{"formula": "monoclinic ordered Cs0.5K0.5ZnSb0.75P0.25", "sg": "Cm, #8", "xc": "HSE", "remark": "doubtful: it includes the strain energy of another functional's geometry", "mixing energy relative to CsKZn2Sb2 and CsKZn2P2 in the P-3m1 structure [meV per atom]": 25.15}
{"formula": "monoclinic ordered Cs0.5K0.5ZnSb0.25P0.75", "sg": "Cm, #8", "xc": "HSE", "remark": "doubtful: it includes the strain energy of another functional's geometry", "mixing energy relative to CsKZn2Sb2 and CsKZn2P2 in the P-3m1 structure [meV per atom]": 26.46}